Computed values

crystal  symmetry  system  theory  remark  result
MgB2GeO6  R-3, no. 148  -  GGA-PBEsol  -  lowest optical phonon at the zone centre (negative if imaginary) 260.2 cm⁻¹; mean electronic relative permittivity 3.373; mean lattice thermal conductivity at 300 K 16.93 W/(m K); lattice thermal conductivity across the c axis at 300 K 19.50 W/(m K); lattice thermal conductivity along the c axis at 300 K 11.80 W/(m K); mean lattice thermal conductivity at 300 K with a single isotope of each element 17.66 W/(m K)
Al2CuAgTe4  I-42m, no. 121  -  GGA-PBEsol  -  lowest optical phonon at the zone centre (negative if imaginary) 45.75 cm⁻¹
Cs4Zn2SnSi  Amm2  -  GGA-PBEsol  -  lowest optical phonon at the zone centre (negative if imaginary) 31.84 cm⁻¹
HfLi2Cl6  R-3, no. 148  -  DFT-LDA  -  lowest optical phonon at the zone centre (negative if imaginary) 89.89 cm⁻¹; mean electronic relative permittivity 3.523; long-wavelength refractive index (mean over directions) 1.877; birefringence (extraordinary less ordinary index) -0.075
Tl2MgCaCl6  R-3, no. 148  -  MACE-MPA-0 (machine-learned potential)  -  lowest optical phonon at the zone centre (negative if imaginary) 10.49 cm⁻¹
AlCoPtZr  F-43m, no. 216  -  GGA-PBEsol  not the ground state  lowest optical phonon at the zone centre (negative if imaginary) 109.0 cm⁻¹
In3AuBa  I4mm, no. 107  biaxial ε_∥ = -2%, (110) plane  HSE  -  lowest optical phonon at the zone centre (negative if imaginary) 47.11 cm⁻¹
Al3PdCa3Ge2  P-62m, no. 189  -  GGA-PBEsol  -  lowest optical phonon at the zone centre (negative if imaginary) 108.5 cm⁻¹; resistivity from phonons at 300 K (in the basal plane) 28.06 μΩ cm; resistivity from phonons at 300 K (along c) 39.78 μΩ cm; electron-phonon coupling constant λ 0.292; electrons' mean free path at 300 K 9.595 nm